DFT results

selenium dioxide (space group Pmc21, orthorhombic) (biaxial ε∥ = -0.75%, (100) plane) was studied in rev-vdW-DF2 (remark: doubtful: it relaxed to a cell whose proportions differ from the given one's by over 8%), where its 50th-percentile optical transition energy equals 6.249 eV, its strain energy equals 0.535 meV per atom and its average in-plane stress (tensile positive) equals -0.424 GPa.
Within HLE17, chalcopyrite cadmium germanium phosphide (space group I-42d, tetragonal) (biaxial ε∥ = +2.4%, (110) plane) is found to have a 50th-percentile optical transition energy of 4.004 eV.
orthorhombic silicon disulfide (-4.5% (010) biaxial strain, out-of-plane dimension fixed) was studied in r²SCAN+D3(BJ), where its 50th-percentile optical transition energy equals 7.803 eV, its strain energy equals 25.00 meV per atom and its average in-plane stress (tensile positive) equals -3.857 GPa.
KAlSiO4 (space group I-4, tetragonal) (biaxial ε∥ = -0.5%, (001) plane) was studied in mBJ, where its 50th-percentile optical transition energy equals 16.76 eV.
cesium indium selenide (CsInSe) (space group P4/nmm, tetragonal) was studied in DFT (LDA), where its 50th-percentile optical transition energy equals 3.059 eV.
Within HSE06+BSE, rubidium magnesium bismuth chloride (RbMgBiCl6) (space group P312, trigonal) (at p = 3 GPa) is found to have a 50th-percentile optical transition energy of 7.752 eV.
Within DFT (r2SCAN), Ba2SrIn3Sn3H3 (space group R3, rhombohedral) is found to have a 50th-percentile optical transition energy of 2.588 eV.
Within DFT (PBEsol), potassium cadmium fluoride (K3Cd2F7) (space group I4/mmm, tetragonal) (fixed K3Zn2F7 cell) is found to have a 50th-percentile optical transition energy of 14.25 eV.
Ba2Mg2SiGe (space group Pmc21, orthorhombic) was studied in AK13, where its 50th-percentile optical transition energy equals 2.704 eV.
Within DFT (r2SCAN), Ni2In-type calcium hydride (relaxed from Cmcm) is found to have a 50th-percentile optical transition energy of 5.768 eV and a relative energy vs. the P63/mmc polymorph of 0.00 meV per atom.
Within DFT (PBEsol), calcium hafnium lead oxide (CaHfPb2O6) (space group F-43m, cubic) is found to have a 50th-percentile optical transition energy of 5.955 eV.
Within DFT (r2SCAN), Ba2BiSbO6 (space group R-3, rhombohedral) (biaxial ε∥ = +1%, (0001) plane) is found to have a 50th-percentile optical transition energy of 7.463 eV, a strain energy of 2.013 meV per atom and an average in-plane stress (tensile positive) of 2.242 GPa.
Within DFT (PBEsol), lead selenide (space group I-43m, cubic) is found to have a 50th-percentile optical transition energy of 4.105 eV.
MgLi2SiS4 (space group P1, triclinic) was studied in DFT (PBEsol), where its 50th-percentile optical transition energy equals 6.570 eV and its configurational energy (I-42m ordering taken as zero) equals 92.04 meV per atom.
Within DFT (r2SCAN), Bi2AsS2 (space group C2/m, monoclinic) is found to have a 50th-percentile optical transition energy of 3.366 eV.
Ga4Al4P5As3 (space group Pmm2, orthorhombic) (at p = 2 GPa) was studied in PBEsol+D3(BJ), where its 50th-percentile optical transition energy equals 4.415 eV.